Simulation summary

Q: What does PBE give for Ru$_{2}$CoNiSi$_{8}$ in P4mm?
A: The density of states within about 0.4 eV of the Fermi level is 0.412 states/eV per atom.